First-principles data

Crystal  Space group  Method  Result
B2BaRuTc  I-4m2  DFT (r2SCAN)  formation energy -0.26 eV per atom
Pb3GeO5  P21  hybrid DFT (HSE06)  calculated band gap 3.31 eV